Simulation summary

Crystal; System; Method; Remark; Log10 of the rate constant of the reaction from the adsorbed state in s⁻¹ (250 °C)
clean (110) surface of tungsten; "reaction Hf(NMe2)4 → Hf(NMe2)3* + NMe2* (Hf(NMe2)4 = tetrakis(dimethylamido)hafnium) at a full inhibitor layer of hexanethiol (bound by HexSH → C6H13S* + ½ H2; 6.1 per nm²), 1.48 nm² periodic slab, gas held at 10 Pa"; transition-state theory on optB88-vdW//r²SCAN+rVV10; "not checked against measurements; from a constrained structure, not a true saddle; the inhibitors move aside, over an unknown barrier; with estimated vibrations"; -119.4